Within PBEsol + spin-orbit coupling, YRu4Sn6 [I-42m] is found to have an energy below which phonons contribute half of the electrical resistivity at 77 K of 10 meV. Ir2ZnB2 [I4/mmm] was studied in DFT-r2SCAN, where its energy below which phonons contribute half of the electrical resistivity at 77 K equals 13 meV. Within PBEsol + spin-orbit coupling, Sc5Bi4Te [I4/m] is found to have an energy below which phonons contribute half of the electrical resistivity at 77 K of 11 meV. PrMg [Pm-3m] was studied in DFT-r2SCAN, where its energy below which phonons contribute half of the electrical resistivity at 77 K equals 8.1 meV. Within DFT-r2SCAN, BaSrPdAg [Amm2] is found to have an energy below which phonons contribute half of the electrical resistivity at 77 K of 7.7 meV. Sc3Sb2Te [Immm] was studied in PBEsol + spin-orbit coupling, where its energy below which phonons contribute half of the electrical resistivity at 77 K equals 14 meV. LaRh2Sn2 [P4/nmm] was studied in PBEsol + spin-orbit coupling, where its energy below which phonons contribute half of the electrical resistivity at 77 K equals 7.3 meV. D023 HfAl3 was studied in PBEsol + spin-orbit coupling, where its energy below which phonons contribute half of the electrical resistivity at 77 K equals 15 meV.